ωB97M-V//ωB97X-D3(BJ) gives bond scission in a free Zn(SH)2 molecule to form Zn(SH) and SH (remark: not checked against measurements) a bond dissociation energy (BDE) at 0 K of 3.59 eV.
ωB97M-V//ωB97X-D3(BJ) gives the gas-phase dissociation AlH2(iBu) → AlH(iBu) + H (remark: not checked against measurements) a bond dissociation energy (BDE) at 0 K of 3.66 eV.
CCSD(T)//ωB97X-D3(BJ) gives bond scission in a free CH3CHF2 molecule to form CHF2 and CH3 (parent molecule: 1,1-difluoroethane) (remark: not checked against measurements) a bond dissociation energy (BDE) at 0 K of 4.11 eV.
ωB97M-V//ωB97X-D3(BJ) predicts that the gas-phase dissociation Et2O → CH3CH2OCH2 + CH3 (parent molecule: diethyl ether) (remark: not checked against measurements) has a bond dissociation energy (BDE) at 0 K of 3.67 eV.